First-principles data

r²SCAN run on a-InGaZnO₄ (low density, 5.53 g/cc), Ga atom (bonded to 4 O at 1.79 to 1.90 Å), sample 8, generated by quenching, no defect introduced (remark: such values missed their lab check; a learned potential made the glass) finished: gallium-71 quadrupolar coupling C_Q = -15.6 MHz, EFG asymmetry parameter η = 0.56